DFT results

gaseous V(NtBu)(NMe2)3 by PBE0-D3(BJ) -> shortest V-N distance, centre to ligand 1.630 Å, max. V-N bond length (central atom to ligand) 1.873 Å, partial charge on the central V from IAO population analysis 1.23 e, atoms-in-molecules (AIM) charge of the central V atom 2.02 e